DFT results

crystal  symmetry  method  result
Sm2Fe4NiB4  C2/m  DFT (PBE)  E_form -0.34 eV per atom
HfMoN2  Pmmn, no. 59  r2SCAN meta-GGA  calculated band-gap energy 0.00 eV